Computed values

[PBE0@PBE] Ge2CO2 (I-4m2): theoretical minimum direct band gap = 3.482 eV
[PET-OMat-S (machine-learned potential)] Sb3B5N8 (P3m1) (remark: doubtful: it includes the strain energy of another functional's geometry): ΔHf = 0.17 eV per atom